Calculated properties

Task: estimate the PBEsol ΔSCF on r2SCAN+rVV10 geometries result for a surface Ga atom (bonded to 3 N, and to W of the adsorbate; 0.1 Å above the adsorbate-free surface's top heavy atom) beside reacted W(CO)6 (split into C6O5W (on Ga and N) and O (on Ga)) on bare GaN(10-10) (coverage 1.01 per nm²) (remark: its lab check passed, but had no case like this; its calibration, in a metal, may not carry over; other products may be lower).
Answer: BE(Ga 2p3/2) relative to E_vac of the surface prior to adsorption (single-line experimental calibration) 1122.13 eV

Q: What does HSE06 ΔSCF on r2SCAN+rVV10 geometries give for a surface Ga atom (bonded to 5 O, and to O of the adsorbate; 1.7 Å below the adsorbate-free surface's top heavy atom) beside the adsorbed product of the step O-ZnEt* + H2O → O-Zn(OH)* + C2H6 (earlier: ZnEt2 binds at O-H and loses Et as C2H6) on hydroxylated β-Ga2O3(010), with 5.8 terminal OH and 5.8 bridging OH per nm² (coverage 0.73 per nm²) (remark: its lab check passed, but had no case like this; its calibration, in a metal, may not carry over; the product may have lower forms)?
A: The BE(Ga 2p3/2) relative to E_vac of the surface prior to adsorption (single-line experimental calibration) is 1122.74 eV.

Task: estimate the HSE06 ΔSCF on r2SCAN+rVV10 geometries result for a surface Ga atom (bonded to 3 As, and to P of the adsorbate; 0.6 Å below the adsorbate-free surface's top heavy atom) beside intact adsorbed PH3 on clean (110) surface of In0.5Ga0.5As (adsorbate coverage of 0.69 per nm²) (remark: its lab check passed, but had no case like this; the alloy is an ordered stand-in; its calibration, in a metal, may not carry over).
Answer: BE(Ga 2p3/2) relative to E_vac of the surface prior to adsorption (single-line experimental calibration) 1121.88 eV